Simulation summary

| crystal | space group | system | method | remark | result |
|---|---|---|---|---|---|
| interstitial O near the a-HfO₂/a-In₂O₃ interface | - | in amorphous In₂O₃, 1.4 Å away from interface 1, relaxed coordination 2 × In + 1 × O in charge state +2 and 4 × In in charge state -2 | r²SCAN | one site in one model; not converged with the cell's size; the same calculation in HSE06 missed its lab check | Hubbard U of the defect level, U_eff, with q = -1 as the middle charge state -0.71 eV |
| Bi-substituted In₂O₃ (Ia-3, 1.56% of In atoms replaced, dopant density 4.8×10²⁰ cm⁻³) | - | neutral dopant in a periodic supercell, site coordinated by 6 O, undoped r2SCAN lattice parameters, site symmetry -3, without SOC | TASK on r2SCAN geometries | not checked against measurements; another form is close in energy, and other methods may prefer it; other states lie between the host-like edges | theoretical doping-induced band gap change between the host-like band edges 0.177 eV |
| MgZn3Se4 | P-43m | Ge on Se's site, an ordered alloy | G0W0 from r2SCAN + r2SCAN relaxation energies | a charge may not be stable; the host's gap may be too narrow; not converged with the cell's size; not checked against measurements | charge-state transition level (-/2-) referenced to the VBM 2.89 eV |
| fluorinated monoclinic HfO2(001), with 7.6 bridging F per nm² | - | recoil ejection of Hf from the surface, kick 50° from the outward normal at a random open azimuth to the Hf atom, which has 4 Hf-O and 2 Hf-F bonds to the surface and lies 1.13 Å below the highest atom, 1.06 nm² cell at 0 K | r²SCAN | on a coarse k-mesh that may miss the band edges | theoretical energy gap of the slab prior to the recoil event 4.82 eV |